Compound  Space group  System  Functional  Computed bandgap [eV]  observed
CaPdAlSi2  I-4m2, #119  -  AM05  0.00  -
TiSi2C3  P3m1, #156  P = 5 GPa  GLLB-SC  2.12  -
Sc2AlGaW2O12  P-3, #147  -  HSE06  3.69  -
Pt3Se4Te2  P3m1, #156  +1.6% [11-20] uniaxial strain  HSE06+D3(BJ)  0.00  -
ZrSe2 (zirconium(IV) selenide)  Pnma, #62  -  HSE06  0.57  ZrSe2 (1T, P-3m1): band gap = 1.1 eV
Zr5TaAu2  P-4m2, #115  -  HSE06  0.00  -
Ag4Zr2Se3S3  Cm, #8  -  vdW-DF-cx  0.52  -
SrTe2  C2/c  -  LDA  0.21  -